Calculated properties

Compound & Symmetry & Method & Volume [Å³ per atom] \\
\hline
Au$_2$Ag$_2$Ga & P4/mbm, tetragonal & r²SCAN & 18.6 \\